Calculated properties

Formula & System & Theory & Remark & Mean ΔE$_{rxn}$ from zero up to this coverage [eV] & Mean ΔE$_{rxn}$ from 5.3 nm⁻² up to this coverage [eV] \\
\hline
initially bare monoclinic HfO2(-111), after replacing 6.9 O per nm² by 2 Br each & reaction O(surface) + 2 HBr(g) → 2 Br(surface) + H2O(g), 1.31 nm² cell & r2SCAN+rVV10 & not checked against measurements; a rebuilt layer, which a real surface needn't reach & -0.70 & 0.22 \\